First-principles data

Calculations on a Ga_Pt center (site 2 of 3) in Ir1 Pt3 Si4 (Pm) (x_Ga = 16.7%) with DFT (PBE) yield a N(E) within ~0.4 eV of EF of 0.261 states/eV per atom. With GFN1-xTB (tight binding), we obtain for Ga4 Mg1 O8 Zn1 (F-43m) a cell volume per atom of 11.3 A^3/atom.